| crystal | case | functional | remark | length of the new Si-Cl bond in the product [Å] |
|---|---|---|---|---|
| Si(100)(2×1)-Cl, one Cl atop each dimer atom | etch step (*Si)SiCl3 + Cl2(g) → *SiCl + SiCl4(g) (Cl2 breaking the last Si-Si back bond; once the site has reacted with 2 Cl2), 1.18 nm² cell | r²SCAN+rVV10 | includes the strain of a crowded layer | 2.05 |